crystal	symmetry	expt.	theory	result
Zn3GeO5	Cc	-	r2SCAN meta-GGA	net spin moment 0.00 Bohr magnetons per atom
Li2Ti2Te3	P63/mmc	-	r2SCAN meta-GGA	elastic shear modulus 24 GPa; Young's modulus (Y) 61 GPa
NaInSe2	I41/amd	-	DD-r2SCANH with spin-orbit coupling	DD-r²SCANH Eg(min. direct) − Eg(fundamental) 0.23 eV
orthorhombic trizirconium tetranitride	-	Zr3N4 (cubic (c-Zr3N4), I-43d): bulk modulus 219 GPa	r2SCAN meta-GGA	bulk modulus 206 GPa